Computed values

1. monoclinic ordered Sc0.75In0.25N (#12), (010) surface, d_slab = 8.0 Å: MACE-MPA-0 (machine-learned potential) surface formation energy 2.25 J/m^2
2. BaPtSi (P213), (001) surface, 9.9 Å film: CHGNet 0.3.0 (machine-learned potential) surface formation energy 0.48 J/m^2
3. dhcp aluminum, (0001) surface, d_slab = 7.0 Å: PW91 surface formation energy 0.74 J/m^2; vs measured: Al (fcc, Fm-3m): mean surface energy 1.169 J/m² (polycrystal, ultrasonic measurement)
4. wurtzite InAs (P63mc), (10-10) surface, 3.8 Å film: PET-MAD-S 1.6 (machine-learned potential) surface formation energy 0.43 J/m^2; vs measured: InAs (F-43m): surface energy 0.43 J/m² (single crystal, (110) face, indentation)
5. trigonal ditantalum nitride (#164), (10-10) surface, d_slab = 10.8 Å: DFT (LDA) (remark: doubtful: it includes the strain energy of another functional's geometry) surface formation energy 3.62 J/m^2
6. NiCuAl (Imm2), (100) surface, 4.1 Å film: DFT (LDA) (remark: doubtful: it includes the strain energy of another functional's geometry) surface formation energy 2.63 J/m^2
7. orthorhombic WTa2 (#69), (010) surface, d_slab = 11.5 Å: DFT (PBEsol) surface formation energy 2.88 J/m^2
8. beta-Ge3N4 (P63/m), (0001) surface, 6.2 Å film: DFT (LDA) (remark: doubtful: it includes the strain energy of another functional's geometry) surface formation energy 2.19 J/m^2
9. hexagonal ScCuSi (#189), (10-10) surface, d_slab = 16.4 Å: DFT (PBEsol) surface formation energy 2.05 J/m^2
10. cubic rhodium (#225), (111) surface, d_slab = 4.4 Å: DFT (r2SCAN) (remark: doubtful: it includes the strain energy of another functional's geometry) surface formation energy 2.14 J/m^2
11. trigonal FeCoNi (#156), (11-20) surface, d_slab = 4.9 Å: EAM (force field) surface formation energy 2.03 J/m^2
12. CuPt-ordered In0.5Ga0.5As (#160), (11-20) surface, d_slab = 10.4 Å: DFT (r2SCAN) surface formation energy 0.59 J/m^2
13. theta-tantalum nitride (#187), (11-20) surface, d_slab = 8.8 Å: PET-MAD-S 1.6 (machine-learned potential) surface formation energy 3.33 J/m^2
14. rhombohedral ordered Cd0.6Hg0.4S0.6Se0.4 (#160), (11-20) surface, d_slab = 6.4 Å: DFT (PBE) surface formation energy 0.27 J/m^2
15. cubic Pt3Au (#221), (111) surface, d_slab = 9.3 Å: DFT (PBE) surface formation energy 1.20 J/m^2
16. δ-tungsten mononitride, (11-20) surface, d_slab = 8.5 Å: DFT (LDA) surface formation energy 2.19 J/m^2